Crystal; Case; Functional; Remark; E_t − E_v (+2/0), a-InGaZnO₄ [eV]
In on Al's site near the interface of amorphous Al2O3 on amorphous InGaZnO4; 0.2 Å into the amorphous InGaZnO4 from interface 1, at a site bonded to 5 O; TASK; "one site in one model; the same calculation in HSE06 missed its lab check"; 0.07